- Bi3Sb3S4Te5 (P1), Pb on the Bi site (PbBi) (next to 3 S and 3 Te), on 1 of 6 sublattice sites: DFT-LDA calculated maximum gap around the Fermi energy 0.406 eV, calculated energy gap between occupied and unoccupied states 0.000 eV
- AgSbS2 (Pnma): r2SCAN meta-GGA enthalpy of formation -0.25 eV/atom; vs experiment: AgSbS2 (phase not stated): formation enthalpy -103 kJ/mol (298 K, EMF)
- AgRhMg6 (C2/m), Au on the Mg site (AuMg) (13-fold site), on 1 of 24 sublattice sites: DFT-LDA density of states within about 0.4 eV of the Fermi energy 0.351 states/eV per atom
- CrInSr3O6 (R-3c): r2SCAN meta-GGA (remark: not the ground state) unit-cell parameter a 9.688 Å, unit cell dimension c 11.17 Å
- Ru3Ca2O10 (C2/m): DFT (PBEsol) atomic volume 12.3 Å³ per atom
- Hf2Nb3C2N3 (C2/m): optB88-vdW density of states within about 0.2 eV of the Fermi energy 0.356 states/eV per atom
- GeSi3 (Pmmn), (001) slab, hydrogen-terminated film, 5.5 Å thick: HSE06 hybrid DFT calculated band gap Eg 2.71 eV
- Ni2SnSe3 (P-3m1): SevenNet-l3i5 (machine-learned potential) enthalpy of formation -0.33 eV/atom